When Nb2TaIr in P42/mmc is calculated with HSEsol, the D(E) averaged from about 0.2 eV below to about 0.2 eV above EF is 0.314 states/eV per atom.
We ran BLYP on ScAu4In in Cmmm (keeping the YAu4In lattice) and found that its D(E) averaged from about 0.2 eV below to about 0.2 eV above EF is 0.393 states/eV per atom.